r2SCAN predicts that a Ga atom (bonded to 5 O; to 4 O without the defect; 3.37 Å from the defect) at interstitial H (charge -1; as a hydroxyl; nearest metals Zn at 2.4 Å, Zn at 2.4 Å, Zn at 2.5 Å, In at 2.7 Å and Ga at 2.8 Å) in InGaZnO₄ (amorphous) (remark: such values missed their lab check; a learned potential made the glass; metals trap two of the electrons, and in HSE06 such forms are almost never as stable as charge +1; includes a lasting rearrangement of the glass) has a ⁷¹Ga C_Q of 20.7 MHz and an EFG asymmetry parameter η of 0.44.